[rev-vdW-DF2] Al(CH₃O)I on the Al-terminated (110) surface of Al₃Ta: shortest Al–Ta bond length between adsorbate and surface = 2.62 Å, shortest Al_ads–Al_surf distance = 2.78 Å, shortest O–Al bond length between adsorbate and surface = 1.93 Å, carbon–hydrogen bond length in the adsorbate = 1.10 Å, aluminum–oxygen bond length in the adsorbate = 1.83 Å, carbon–oxygen bond length in the adsorbate = 1.44 Å